Calculated properties

ordered Hf₀.₅Zr₀.₅GeO₄ in Cm, at 15 GPa | r2SCAN (remark: without LO-TO splitting) | top zone-centre optical mode 869 cm⁻¹
Mg3Hf3NiPd5 in Cmm2 | r2SCAN (remark: without LO-TO splitting) | top zone-centre optical mode 266 cm⁻¹
VAs₂ in C2/m | PBEsol (remark: without LO-TO splitting) | top zone-centre optical mode 351 cm⁻¹
Sc₄NO₃ in Pm3̄m | SevenNet-0 (machine-learned potential) (remark: without LO-TO splitting) | top zone-centre optical mode 377 cm⁻¹
Sr₄BaN₂Te₂ in C2/m | PBEsol (remark: without LO-TO splitting) | top zone-centre optical mode 444 cm⁻¹
PdLaSb in F4̄3m, at the lattice parameters of ErPdSb | PET-OMat-S (machine-learned potential) (remark: without LO-TO splitting) | top zone-centre optical mode 176 cm⁻¹
ordered Mg₀.₇₅Zn₀.₂₅O in Cmmm | PBEsol (remark: without LO-TO splitting) | top zone-centre optical mode 557 cm⁻¹
ordered Cs₀.₅K₀.₅BeBr₃ in Cm | r2SCAN (remark: without LO-TO splitting) | top zone-centre optical mode 541 cm⁻¹